## NbV3Rh4In2 in Amm2
r2SCAN results
enthalpy of mixing ΔH_mix from the I4/mmm end members V2Rh2In and Nb2Rh2In: 19.32 meV atom⁻¹

## NbVRh2In in I4mm
PET-MAD-S 1.6 (machine-learned potential) results
enthalpy of mixing ΔH_mix from the I4/mmm end members V2Rh2In and Nb2Rh2In: 20.60 meV atom⁻¹

## Nb3VRh4In2 in Amm2
OFR2 results
remark: doubtful: it includes the strain energy of another functional's geometry
enthalpy of mixing ΔH_mix from the I4/mmm end members V2Rh2In and Nb2Rh2In: 21.20 meV atom⁻¹